{"compound": "LuRuH4", "space_group": "Ama2", "method": "r2SCAN meta-GGA", "interband contribution to ε2 at 0.5 eV": 0.78, "interband contribution to ε2 at 0.75 eV": 1.7, "interband contribution to ε2 at 1 eV": 3.0, "interband contribution to ε2 at 1.25 eV": 2.8, "interband contribution to ε2 at 1.5 eV": 2.2, "interband contribution to ε2 at 2 eV": 4.8}
{"compound": "KBa3IrO6", "space_group": "R-3c", "method": "HSE06 hybrid DFT", "highest Ir on-site moment magnitude within atom-centered spheres [μB]": 0.89, "highest O on-site moment magnitude within atom-centered spheres [μB]": 0.19}